Computed values

| Crystal | Symmetry | System | Theory | Remark | Lattice constant c [Å] |
|---|---|---|---|---|---|
| MnFeCo | I4mm | +2% uniaxial strain along [100] | PBEsol | doubtful | 8.462 |